{"compound": "ordered LaCo2BSi0.5Ge0.5", "space_group": "No. 38", "method": "DFT (r2SCAN)", "mean distance from Si to its 4 nearest neighbours [Å]": 2.221}
{"compound": "MgCdTe2", "space_group": "I-42d", "method": "r²SCAN50", "computed smallest direct gap [eV]": 4.571}
{"compound": "Cu7Si", "space_group": "No. 225", "method": "HSE12s", "computed band gap [eV]": 0.00}
{"compound": "Ca4MnFeN4", "space_group": "No. 8", "method": "DFT (r2SCAN)", "remark": "not the ground state; doubtful", "transverse speed of sound in a polycrystal [km/s]": 3.676, "elastic Debye temperature [K]": 488.2}
{"compound": "CaCdSi2N4", "space_group": "No. 82", "method": "DFT (r2SCAN)", "hole mass (harmonic mean over directions) [m_e]": 1.249}
{"compound": "SnSb2O6", "space_group": "No. 15", "method": "hybrid DFT (HSE06)", "energy of formation [eV per atom]": -1.28}
{"compound": "InB4NSb4", "space_group": "No. 160", "method": "PET-MAD-S 1.6 (machine-learned potential)", "elastic constant C44 [GPa]": 41.38, "Poisson's ratio (Hill average)": 0.241, "longitudinal speed of sound in a polycrystal [km/s]": 5.373, "transverse speed of sound in a polycrystal [km/s]": 3.137, "elastic Debye temperature [K]": 396.9}
{"compound": "Sn4Ge3Pb3", "space_group": "No. 160", "method": "PET-OMAD-S (machine-learned potential)", "bulk modulus [GPa]": 40}
{"compound": "Ga5N2PAs2", "space_group": "R3m", "method": "HSEsol", "volume [Å³ per atom]": 17.0}
{"compound": "Ga3AlNAs3", "space_group": "No. 156", "method": "hybrid DFT (HSE06)", "density of states within about 0.2 eV of the Fermi level [states/eV per atom]": 0.039}
{"compound": "ZrCo2P2", "space_group": "P-3m1", "system": "at 1.5 GPa", "method": "DFT-PBEsol", "volume [Å³ per atom]": 13.6}
{"compound": "RaSrBr4", "space_group": "R-3m", "method": "PET-MAD-S 1.6 (machine-learned potential)", "volume [Å³ per atom]": 37.5}